Calculated properties

## Sc-Ni-Sn compound ScNiSn in P-62m, #189
r2SCAN+rVV10 results
elongation of the equilibrium shape: 1
flatness of the equilibrium shape: 1.2
mean surface energy of the equilibrium shape: 1.53 J/m²
formation energy of a 5 nm particle: -0.466 eV per atom
sphericity of the equilibrium shape: 0.94